Calculated properties

H3PO4-facilitated splitting of the Si–N linkage of Si(NH2)3-NHSiH3 (a molecular model of silicon nitride) by water in aqueous media, 3 extra explicit H2O, [etchant] = 1 M, associative alternative to the lowest pathway found
functional: ωB97M-V/SMD//B3LYP-D4
remark: this method missed its lab check; ωB97M-V's Si-N barriers are far below those from measured etch rates
maximum Gibbs energy rise from the reactants or any minimum to a later transition state at 25 °C: 35.9 kJ/mol

oxidation of the Si-Si bond in the silicon cluster model SiHF2-SiH3 by aqueous H2O2/HCl, stepwise oxidation mechanism, with 3 additional explicit waters, etchant as a preformed complex at 1 M
functional: PBE0-D3(BJ)/SMD//B3LYP-D4
remark: this method missed its lab check
maximum Gibbs energy rise from the reactants or any minimum to a later transition state at 25 °C: 67.9 kJ/mol
common logarithm of the transition-state theory (TST) rate per bond per second with 1 molar pre-associated etchant at 25 °C: 0.9

combined attack of HF and H3O⁺ on a SiH(GeH3)(OH)-GeH3 cluster representing SiGe with Si–Ge bond rupture in aqueous medium, associative route in 1 M pre-associated etchant with 3 extra explicit solvent waters
functional: ωB97M-V/SMD//B3LYP-D4
remark: this method missed its lab check; ωB97M-V's barriers for Ge and SiGe are far above those from measured etch rates
maximum Gibbs energy rise from the reactants or any minimum to a later transition state at 25 °C: 90.5 kJ/mol
common logarithm of the transition-state theory (TST) rate per bond per second with 1 molar pre-associated etchant at 25 °C: -3.1

aqueous oxidation of the Si-H bond of Si-H at a corner of a ten-atom cage cut from silicon and capped with H, as on a (111) face (a cluster model of silicon) by H2SO5, +3 explicit H2O, [preassociated etchant] = 1 M, one-step oxidation
functional: ωB97M-V/SMD//B3LYP-D4
remark: this method missed its lab check; B3LYP-D4 and ωB97M-V disagree, so the saddle may be misplaced; probably too high, as this functional overestimates saddles with a long O-O bond
maximum Gibbs energy rise from the reactants or any minimum to a later transition state at 25 °C: 136.8 kJ/mol
common logarithm of the transition-state theory (TST) rate per bond per second with 1 molar pre-associated etchant at 25 °C: -11.2

the aqueous cleavage of the Sc-N bond of ScF2(H2O)-NHSc(OH)2(H2O) (a cluster model of ScN) by H3PO4, 3 further explicit waters, etchant at 1 mol/L, an alternative to the lowest path found, a path on which the metal first binds the new group
functional: PBE0-D3(BJ)/SMD//B3LYP-D4
remark: this method missed its lab check; the metal has fewer neighbors than in many solids, so may react far more easily than its film; the metal may hold too few waters; ωB97M-V's barriers on metals are below measured ones; forms with a further bridge, which can be much lower, were left out
maximum Gibbs energy rise from the reactants or any minimum to a later transition state at 25 °C: 56.4 kJ/mol

Si-N cleavage at SiF2-NH in the silicon nitride ring model SiF2NH(SiH2NH) by HF + H3O⁺ (aq), reactants plus 3 explicit H2O, preformed etchant complex conc. 1 M, associative mechanism, alt. to lowest path found
functional: DLPNO-CCSD(T)/CBS//B3LYP-D4 plus ωB97M-V/SMD solvation
remark: this method missed its lab check; a structure keeps a stray imaginary mode; ωB97M-V's Si-N barriers are far below those from measured etch rates
maximum Gibbs energy rise from the reactants or any minimum to a later transition state at 25 °C: 33.2 kJ/mol

HF2⁻ attack on a SiH2(GeH3)-GeH3 cluster representing SiGe with Si–Ge bond rupture in aqueous medium, extra explicit waters: 2, etchant: 1 M, mechanism: associative
functional: LC-ωPBE-D3(BJ)/SMD//B3LYP-D4
remark: this method missed its lab check; ωB97M-V's barriers for Ge and SiGe are far above those from measured etch rates
maximum Gibbs energy rise from the reactants or any minimum to a later transition state at 25 °C: 102.0 kJ/mol
log10(k_Eyring/s⁻¹) per bond at 25 °C with 1 mol/L etchant: -5.1

Si–C bond cleavage by aqueous OH⁻ in the low-k organosilicate cluster model Si(OH)3-CH3, extra explicit waters: 6, etchant: 1 M, mechanism: associative
functional: ωB97M-V/SMD//B3LYP-D4
remark: this method missed its lab check; B3LYP-D4 and ωB97M-V disagree, so the saddle may be misplaced
maximum Gibbs energy rise from the reactants or any minimum to a later transition state at 25 °C: 137.6 kJ/mol
log10(k_Eyring/s⁻¹) per bond at 25 °C with 1 mol/L etchant: -11.3
log_10 of the per-bond second-order Eyring rate constant (M⁻¹ s⁻¹) at 25 °C in the dilute limit: -9.1

aqueous hydrolysis of the silicon–nitrogen bond by H2O in silicon nitride modeled as the SiF3-N(SiH3)2 cluster, pure water, 2 explicit water molecules added, associative alternative to the lowest pathway identified
functional: ωB97M-V/SMD//B3LYP-D4
remark: this method missed its lab check; ωB97M-V's Si-N barriers are far below those from measured etch rates
maximum Gibbs energy rise from the reactants or any minimum to a later transition state at 25 °C: 42.9 kJ/mol

aqueous oxidation of the Si-Si bond of SiF-Si across the dimer of a nine-atom cage cut from Si(100) and capped with H (a cluster model of silicon) by HO2⁻, 3 extra explicit H2O, [etchant] = 1 M, multistep oxidation pathway
functional: ωB97M-V/SMD//B3LYP-D4
remark: this method missed its lab check; rough, as its top isn't a saddle
maximum Gibbs energy rise from the reactants or any minimum to a later transition state at 25 °C: 26.1 kJ/mol
log10(k_Eyring/s⁻¹) per bond at 25 °C with 1 mol/L etchant: 8.2
log_10 of the per-bond second-order Eyring rate constant (M⁻¹ s⁻¹) at 25 °C in the dilute limit: 8.2

the aqueous cleavage of the Si-N bond of Si(NHSiH3)2(NH2)-NH2 (a cluster model of silicon nitride) by H2PO4⁻, 3 further explicit waters, etchant at 1 mol/L, associative path
functional: r2SCAN-D4/SMD//B3LYP-D4
remark: this method missed its lab check; ωB97M-V's Si-N barriers are far below those from measured etch rates
maximum Gibbs energy rise from the reactants or any minimum to a later transition state at 25 °C: 31.0 kJ/mol
log10(k_Eyring/s⁻¹) per bond at 25 °C with 1 mol/L etchant: 7.4

wet-etch scission of the Si-Si bond of the boron-doped silicon model cluster Si(OH)3-SiH2BH3⁻ by HF2⁻, 3 extra explicit H2O, [etchant] = 1 M, associative alternative to the lowest pathway found
functional: r2SCAN-D4/SMD//B3LYP-D4
remark: this method missed its lab check; continuum solvation is poor at so high a charge
maximum Gibbs energy rise from the reactants or any minimum to a later transition state at 25 °C: 115.4 kJ/mol

Si-N bond breaking in silicon nitride (modeled by the cluster Si(NHSiH3)F2-NHSiH3) by an aqueous F⁻/NH4⁺ etchant, reactants plus 3 explicit H2O, preformed etchant complex conc. 1 M, associative mechanism, alt. to lowest path found
functional: LC-ωPBE-D3(BJ)/SMD//B3LYP-D4
remark: this method missed its lab check; ωB97M-V's Si-N barriers are far below those from measured etch rates
maximum Gibbs energy rise from the reactants or any minimum to a later transition state at 25 °C: 54.0 kJ/mol

Ti–N bond cleavage in Ti(OH)3-NHTi(OH)3 (a cluster model of an oxidized titanium nitride surface) by NH3 in aqueous solution, 3 additional explicit water molecules, 1 M etchant, pathway in which the metal first binds the incoming group
functional: PBE0-D3(BJ)/SMD//B3LYP-D4
remark: this method missed its lab check; the metal has fewer neighbors than in many solids, so may react far more easily than its film; the metal may hold too few waters; ωB97M-V's barriers on metals are below measured ones; forms with a further bridge, which can be much lower, were left out
maximum Gibbs energy rise from the reactants or any minimum to a later transition state at 25 °C: 33.8 kJ/mol
log10(k_Eyring/s⁻¹) per bond at 25 °C with 1 mol/L etchant: 6.9

OH⁻ attack on a Si(OH)3-OSi(OH)2F cluster representing SiO2 with Si–O bond rupture in aqueous medium, extra explicit waters: 3, etchant: 1 M, mechanism: associative
functional: PBE0-D3(BJ)/SMD//B3LYP-D4
remark: this method missed its lab check
maximum Gibbs energy rise from the reactants or any minimum to a later transition state at 25 °C: 67.8 kJ/mol
log10(k_Eyring/s⁻¹) per bond at 25 °C with 1 mol/L etchant: 0.9

aqueous cleavage of the In-O bond of In(OH)2(H2O)-OSn(OH)3 (a cluster model of an oxide of In, Ga, Zn or Sn, such as IGZO or ITO) by H2O2 (keeping its O-O bond), 3 additional explicit water molecules, 1 M etchant, pathway in which the metal first binds the incoming group
functional: PBE0-D3(BJ)/SMD//B3LYP-D4
remark: this method missed its lab check; the metal has fewer neighbors than in many solids, so may react far more easily than its film; the metal may hold too few waters; ωB97M-V's barriers on metals are below measured ones; forms with a further bridge, which can be much lower, were left out
maximum Gibbs energy rise from the reactants or any minimum to a later transition state at 25 °C: 52.7 kJ/mol
log10(k_Eyring/s⁻¹) per bond at 25 °C with 1 mol/L etchant: 3.6

aqueous cleavage of the Si-O bond of Si-OH at a corner of the cage Si4O6, whose other corners bear H (a cluster model of SiO2) by OH⁻, explicit solvation by 3 further H2O, 1 mol/L etchant, second pathway other than the lowest identified, proceeding associatively
functional: PBE0-D3(BJ)/SMD//B3LYP-D4
remark: this method missed its lab check
maximum Gibbs energy rise from the reactants or any minimum to a later transition state at 25 °C: 67.0 kJ/mol

hydrolysis of the Si-Si bond in Si(OH)3-SiH2SiH3 (a cluster model of silicon) in aqueous solution, extra explicit H2O: 3, medium: pure water, mechanism: associative
functional: ωB97M-V/C-PCM//B3LYP-D4
remark: this method missed its lab check
maximum Gibbs energy rise from the reactants or any minimum to a later transition state at 25 °C: 96.8 kJ/mol
log10 of the Eyring rate constant per bond (s⁻¹) in pure water at 25 °C: -4.2

hydrolytic cleavage in water of the silicon–fluorine bond on a halogen-etched silicon surface modeled as a Si(SiH3)3–F cluster, 1 further explicit water, in pure water, an alternative to the lowest path found, associative path
functional: r2SCAN-D4/SMD//B3LYP-D4
remark: this method missed its lab check
maximum Gibbs energy rise from the reactants or any minimum to a later transition state at 25 °C: 107.1 kJ/mol

aqueous cleavage of the Si-N bond of Si(OSi(OH)3)(OH)2-NHSiH3 (a cluster model of nitride with silica on it) by HO2⁻ (keeping its O-O bond), extra explicit waters: 3, etchant: 1 M, mechanism: associative
functional: ωB97M-V/C-PCM//B3LYP-D4
remark: this method missed its lab check; ωB97M-V's Si-N barriers are far below those from measured etch rates
maximum Gibbs energy rise from the reactants or any minimum to a later transition state at 25 °C: 42.6 kJ/mol
log10(k_Eyring/s⁻¹) per bond at 25 °C with 1 mol/L etchant: 5.3

Si-Cl bond cleavage in Si(SiH3)3-Cl (cluster model of halogen-etched Si) by aqueous OH⁻, direct reaction in 1 M etchant without forming an adduct, 3 extra explicit solvent waters
functional: DLPNO-CCSD(T)/CBS//B3LYP-D4 plus ωB97M-V/SMD solvation
remark: this method missed its lab check
maximum Gibbs energy rise from the reactants or any minimum to a later transition state at 25 °C: 44.1 kJ/mol
log10(k_Eyring/s⁻¹) per bond at 25 °C with 1 mol/L etchant: 5.1

OH⁻ attack on a Hf(OH)F2-OHf(OH)3 cluster representing HfO2 with Hf–O bond rupture in aqueous medium, extra explicit H2O: 3, etchant: 1 mol/L, reaction type: hydrolysis
functional: ωB97M-V/C-PCM//B3LYP-D4
remark: this method missed its lab check; the metal has fewer neighbors than in many solids, so may react far more easily than its film; the metal may hold too few waters; ωB97M-V's barriers on metals are below measured ones; forms with a further bridge, which can be much lower, were left out
maximum Gibbs energy rise from the reactants or any minimum to a later transition state at 25 °C: 75.4 kJ/mol
log10(k_Eyring/s⁻¹) per bond at 25 °C with 1 mol/L etchant: -0.4

HF2⁻ attack on a GeH2(SiH3)-SiH3 cluster representing SiGe with Ge–Si bond rupture in aqueous medium, direct reaction in 1 M etchant without forming an adduct, 6 extra explicit solvent waters
functional: r2SCAN-D4/SMD//B3LYP-D4
remark: this method missed its lab check; ωB97M-V's barriers for Ge and SiGe are far above those from measured etch rates
maximum Gibbs energy rise from the reactants or any minimum to a later transition state at 25 °C: 161.7 kJ/mol
log10(k_Eyring/s⁻¹) per bond at 25 °C with 1 mol/L etchant: -15.5

HF2⁻-mediated Ge–O cleavage of Ge(OH)3-OSiH3, a cluster model of oxidized SiGe, in aqueous solution, A-type (associative) path, +1 explicit H2O, 1 M etchant
functional: ωB97M-V/SMD//B3LYP-D4
remark: this method missed its lab check; with so few waters the barrier may be far off
maximum Gibbs energy rise from the reactants or any minimum to a later transition state at 25 °C: 21.2 kJ/mol
log10(k_Eyring/s⁻¹) per bond at 25 °C with 1 mol/L etchant: 9.1
log_10 of the per-bond second-order Eyring rate constant (M⁻¹ s⁻¹) at 25 °C in the dilute limit: 9.1